1. orthorhombic V<sub>2</sub>Cu<sub>5</sub>Pd [C222, no. 21]: DFT-PBEsol (remark: not the ground state; doubtful: the cell and its end members may not have kept one structure) ΔH<sub>mix</sub> relative to VPd<sub>3</sub> (I4/mmm) and VCu<sub>3</sub> (I4/mmm) 18.14 meV per atom
2. orthorhombic VCuPd<sub>2</sub> [F222, no. 22]: optB86b-vdW (remark: doubtful: it includes the strain energy of another functional's geometry) ΔH<sub>mix</sub> relative to VPd<sub>3</sub> (I4/mmm) and VCu<sub>3</sub> (I4/mmm) -40.39 meV per atom
3. orthorhombic V<sub>2</sub>Cu<sub>3</sub>Pd<sub>3</sub> [C222, no. 21]: WC (remark: not the ground state; doubtful: it includes the strain energy of another functional's geometry) ΔH<sub>mix</sub> relative to VPd<sub>3</sub> (I4/mmm) and VCu<sub>3</sub> (I4/mmm) -37.35 meV per atom